Calculated properties

formula, symmetry, method, volume-normalised absorption cross-section of a small spherical particle in water over 400–700 nm [μm²/μm³], volume-normalised absorption cross-section of a small spherical particle in water over 700–1350 nm [μm²/μm³]
intermetallic Fe5Sn, "Cmmm, No. 65", DFT (r2SCAN), 19, 5.9